First-principles data

At the r2SCAN+rVV10 level, monoclinic AuO8Tc2Tl (space group C2/m, No. 12) shows a closest Tc–O contact distance of 1.70 Å, a closest Au–O contact distance of 2.24 Å and a closest Tl–O contact distance of 2.73 Å.
According to r²SCAN, tetragonal FeRhScZr (space group P4mm, No. 99) has a closest Zr–Fe contact distance of 2.70 Å, a closest Sc–Fe contact distance of 2.78 Å and a closest Sc–Rh contact distance of 2.80 Å.
According to r²SCAN, orthorhombic BMgRh3 (space group Imm2, No. 44) has a closest Rh–B contact distance of 2.11 Å and a closest Mg–Rh contact distance of 2.73 Å.
At the r²SCAN level, monoclinic Nd2O6Rb3Y (space group C2/m, No. 12) shows a closest Y–O contact distance of 2.33 Å, a closest Nd–O contact distance of 2.41 Å and a closest Rb–O contact distance of 2.92 Å.
At the r²SCAN level, tetragonal AsAuCu2S4 (space group I-42m, No. 121) shows a closest As–S contact distance of 2.25 Å, a closest Cu–S contact distance of 2.29 Å and a closest Au–S contact distance of 2.49 Å.
According to r²SCAN, PtAu2In4 (space group P-1) has a closest Pt–In contact distance of 2.71 Å and a closest Au–In contact distance of 2.76 Å.
At the r2SCAN+rVV10 level, Cs2Zn3SiAs4 (space group C222) shows a closest Si–As contact distance of 2.41 Å, a closest Zn–As contact distance of 2.52 Å and a closest Cs–As contact distance of 3.63 Å.
According to r2SCAN+rVV10, CH5SeSBr3 (space group P1) has a closest C–H contact distance of 1.09 Å, a closest H–S contact distance of 1.38 Å, a closest H–Br contact distance of 2.29 Å and a closest Se–Br contact distance of 2.42 Å.